| compound | symmetry | system | theory | remark | net magnetization [μB/atom] |
|---|---|---|---|---|---|
| Li2TlMnBr6 | P-1 | (100) surface, 5.2 Å film | PBEsol | - | 0.40 |
| diuranium trinitride (U₂N₃) | P-3m1, #164 | - | MS1 | - | 0.60 |
| Hf3Cr2FeAu3Si6 | F222 | - | r2SCAN | - | 0.59 |
| CoPt₃(100) surface | I4/mmm, #139 | slab thickness = 5.7 Å | PBEsol | - | 0.72 |
| Fe₂Ge₂Np(100) surface | I4/mmm, #139 | slab thickness = 4.0 Å | TASK | doubtful | 0.04 |
| AgCr₂CuS₆Sb | C2, #5 | - | HLE17 | - | 0.45 |
| AlMn₂Si | - | slab model of the (100) surface, around 8 Å in thickness, indices relative to the ordered structure's axes, outermost Al exchanged for In | HSE06 | - | 1.57 |
| Cd₄FeOSe₄ | I-4, #82 | - | r2SCAN | - | 0.40 |
| cobalt metal (Co) | - | slab model of the (0001) surface, roughly 10 Å in thickness, outermost Co sites occupied by Fe | MS1 | - | 2.13 |
| I₄MgV | P2/m, #10 | 2D sheet, 1L | MS1 | - | 0.50 |
| RuSi₂Sr | - | slab model of the (010) surface, around 8 Å in thickness, indices relative to the ordered structure's axes, outermost Ru exchanged for Fe | r2SCAN | - | 0.25 |
| L21 AlMn₂Ti(110) surface | - | slab thickness = 4.2 Å | TM | doubtful | 1.03 |